1. SiOCH, modeled as methylated amorphous SiO2 with 2.8 Si-CH3 and 1.4 OH per nm², reaction [C2H3O2]* + MoCl5 → Cl* + [C2H3O2]MoCl4 at a full inhibitor layer of acetic acid (bound by AcOH + OH* → C2H3O2* + H2O; 0.7 per nm²), 1.45 nm² cell, gas at 10 Pa: transition-state theory on HSE06-D3(BJ)//r2SCAN+rVV10 (remark: not checked against measurements; from a constrained structure, not a true saddle; one patch of a glass that a learned potential made; the slab may have a lower form; with estimated vibrations) Arrhenius activation energy Ea with the adsorbed state as initial state, T = 400 °C 1.27 eV, log10 k_fwd (k_fwd in s⁻¹, adsorbed reactant) at 400 °C 2.3, log kb (base 10, backward reaction, s⁻¹) at 400 °C 5.5, decadic logarithm of the reaction probability per incident molecule at 400 °C -10.4
2. amorphous-phase InGaZnO4, Zn atom (bonded to 4 O; 3.88 Å from the defect) at interstitial H (charge -1; as H on metal; nearest metals Zn at 1.7 Å, In at 1.9 Å, Zn at 2.6 Å, Zn at 3.4 Å and Ga at 3.4 Å): DFT-r2SCAN (remark: not checked against measurements; a learned potential made the glass; usually not the lowest form at this charge; without the cell's charged background, about 0.2 eV higher per unit of positive charge; with the core hole its sign may differ) initial-state contribution to the Zn 1s binding energy shift from the average over Zn atoms in the defect-free film -0.14 eV, initial-state zinc 1s core-electron binding energy minus that of the same atom without the defect 0.04 eV